formula, space group, system, method, remark, result
amorphous MgSiO3, -, "reaction Si-O + NH3 → Si-NH2 + H-O of one molecule with one Si-O bond, at one 1.61 Å bond picked as typical, with the attacked Si bonded to 4 O, and the leaving O to 1 Si and 3 Mg at angles of 82°, 99° and 113° to the bond", r²SCAN on r²SCAN+rVV10 geometries, the same calculation in r2SCAN+rVV10 missed its lab check on reaction energies; a learned potential made the glass; other bonds change too; the search is unsure in glasses with a metal; the attacked bond doesn't fully break, E(product) − E(empty glass) − E(free molecule) 1.66 eV
H2Se adsorbed on amorphous HfO2 with 6.7 OH per nm², -, "coverage 0.84 per nm², intact", RPBE-D3//r²SCAN+rVV10, "not checked against measurements; one small patch, and a learned potential made the glass", "E_slab+ads − E_slab − E_ads,free -0.58 eV"
Cu–ligand bond scission in Cu(P(CH3)3)(acac)* yielding Cu(acac)* + P(CH3)3* on Cu(111), -, acac: acetylacetonate, rev-vdW-DF2, this method missed its lab check, "ETS − EIS, with the adsorbed reactant as initial state 0.37 eV; ETS − E(gas-phase reactant) -1.43 eV"
bilayer 1T-PtS2 with antiparallel AbC–CbA stacking order, -, "under a normal load of 4 GPa, stacking sequence read from the bottom, uppercase = anion", optB86b-vdW, not checked against measurements; sensitive to the choice of valence shells, H − H(AbC AcB) 324.27 meV per unit cell; interlayer spacing d (between the facing atomic planes) 3.232 Å
aqueous species Sn(NH3)4²⁺, -, "sawhorse geometry, spin singlet", ωB97M-V/SMD//B3LYP-D4 with 12 explicit outer waters, -, Σq_IAO(outer H2O) 0.21 e
amorphous indium gallium zinc oxide with an atomic ratio of In:Ga:Zn = 1:1:2, -, "90 O atoms, sample 5, generated by quenching, no defect introduced", LAK on r²SCAN geometries, such values missed their lab check; a learned potential made the glass, site-averaged absolute value of C_Q for ¹⁷O (all O sites) 3.42 MHz; average magnitude of C_Q(¹⁷O) for the 42 O atoms bonded to 3 metals 4.48 MHz; average magnitude of C_Q(¹⁷O) for the 48 O atoms bonded to 4 metals 2.49 MHz
the gas-phase dissociation CHFI2 → CHI2 + F, -, -, PBE0-D3(BJ)//ωB97X-D3(BJ), not checked against measurements, bond dissociation energy at 0 K 4.32 eV
low-density a-InGaZnO4 model with ρ = 5.53 g·cm⁻³, -, "O atom (bonded to 1 In, 1 Ga and 1 Zn; 2.90 Å from the defect) at an O vacancy holding two H (charge +2; as one H on metal and a hydroxyl; the missing O was bonded to 3 In and 1 Ga; nearest metals Ga at 1.9 Å, In at 2.3 Å, In at 2.4 Å, In at 2.6 Å and In at 3.5 Å)", DFT (r2SCAN), such values missed their lab check; a learned potential made the glass; includes a lasting rearrangement of the glass, nuclear quadrupole coupling constant C_Q of ¹⁷O 5.59 MHz; EFG asymmetry parameter η 0.37
gas-phase metathesis of Al(CH3)2Cl with SiH3N(CH3)2 to form Al(N(CH3)2)(CH3)2 and SiH3Cl, -, -, ωB97X-D3(BJ), -, "r(Al–N) for the bond formed in the first product 1.78 Å; Al-N Mayer BO (bond formed, product 1) 1.14; Hirshfeld stockholder charge on the first product's aluminum atom 0.57 e; newly formed Si–Cl bond distance in product 2 2.05 Å; Mayer bond order of the new Si-Cl bond in the second product 1.13; Hirshfeld charge of the silicon atom in the second product 0.34 e"
added K atom in a-MgAl2O4, -, "in charge state +1, EF = (E_VBM + E_CBM)/2, averaged over the most favourable site per cell", PBEsol on r²SCAN geometries, not checked against measurements; a learned potential made the glass, incorporation energy with respect to bulk K -1.10 eV; solution energy relative to an isolated K atom -2.03 eV
elemental silicon-I, -, "In_{Si}-V_{Si} associate, charge 0, spin 1/2, about C2h symmetry, nucleus: In with 6 Si at 2.85 to 2.87 Å, part of the defect, 2.85 Å from the atom with the most spin", hybrid DFT (HSE06), sensitive to the k-mesh; the isotropic part lacks core polarization, ¹¹⁵In isotropic hyperfine constant -379 MHz; anisotropic ¹¹⁵In hyperfine interaction constant b (A∥ = a + 2b) -4.40 MHz
thermal ALD of Ir on Ir(111) using Ir(Me-amd)(CO)2 and Si2H6, -, "doses: 10 Pa for 2 s then 100 Pa for 10 s, with 5 s purges, Me-amd: N,N'-dimethylacetamidinate", a mean-field microkinetic model on rev-vdW-DF2 (worse than guessing on published processes), "this model missed its lab check; the model has no sink for the precursor's carbon, so any that stays limits growth; no growth of Ir, with solid Si3N4 favoured; that may be false, as this functional puts deposition too far uphill; not yet steady", net growth per cycle (GPC) of Ir at 200 °C 0.095 atoms/nm²
amorphous In-Ga-Zn oxide (In:Ga:Zn = 3:1:2), -, "In atom (neighbours O at 2.12, 2.14, 2.14, 2.14, 2.33 and 2.41 Å; nearest metal In at 3.20 Å; 3.32 Å from the defect) at interstitial H (charge 0; as H on metal; nearest metals Zn at 1.9 Å, In at 2.1 Å, In at 2.4 Å, Zn at 2.8 Å and In at 3.3 Å)", LAK on r²SCAN geometries, a learned potential made the glass; the structure isn't a minimum in HSE06; this form is never the stable one in HSE06, Ns↑ − Ns↓ in the atom's PAW sphere -0.002 electrons; spin-up minus spin-down p occupancy of the atom's PAW sphere -0.002 electrons; local d spin magnetization in the PAW sphere 0.000 electrons
α-cristobalite SiO2(101) surface with 2.4 OSi(CH3)3 and 2.4 OH groups per nm², -, "C atom (in C4F6; bonded to 2 C and F) of reacted hexafluorobutadiene (turned into C5H3F6 (with CH3 from the slab, on Si)), adsorbate coverage of 0.61 per nm²", PBEsol ΔSCF on r²SCAN+rVV10 geometries, "its lab check passed, but had no case like this; one of several forms of this termination; other products may be lower", "EB(C 1s) (adsorbate-free surface E_vac = 0, calibrated to one experimental line) 292.30 eV"
β-Si3N4, P63/m, "vacancy of N next to a vacancy of Si, on the N site with 3 Si neighbours at a mean 1.73 Å, net spin 2 μB at charge +1 and 1 μB at charge 0", HISS, this method missed its lab check, transition level ε(0/+) measured from the VBM 1.52 eV; donor ionization energy (0/+) 5.10 eV
"t-HfO2 (101) slab in vacuum (P42/nmc, 6 cation layers)", -, "indexed on a 3.6 × 3.6 × 5.2 Å cell, bare, doped with 1 Al for Hf and 1 F for O per 45 Å² cell, dopants in the second cation layer", r²SCAN+rVV10, not checked against measurements; the doped film is only metastable; the k-mesh can miss a band edge, IP (surface near the dopants) 6.56 eV; energy from the valence band maximum to the vacuum level at the far face 7.16 eV; electron affinity Eea of the film face nearer the dopant atoms 2.33 eV; electron affinity χ on the far side of the film 2.93 eV; calculated band gap Eg (counting any surface states) 4.2 eV